With SevenNet-l3i5 (machine-learned potential), we obtain for GeSi9 (I-4m2) an E_form of 0.01 eV/atom.